DFT results

We ran dielectric-dependent range-separated hybrid r2SCAN on the adjacent Nb_Mo–Cl_S complex in free-standing monolayer 2H-MoS2 (remark: a charge is only barely stable) and found that its preferred charge state when the Fermi level lies at the middle of the band gap is 0.00 e, its stable charge state, max. is 1 e and its lower end of the range of stable charges is -1 e.

We ran rev-vdW-DF2 on cesium adatom on a free-standing trigonal-prismatic (2H) WSe2 monolayer and found that its preferred charge state when the Fermi level lies at the middle of the band gap is 1 e.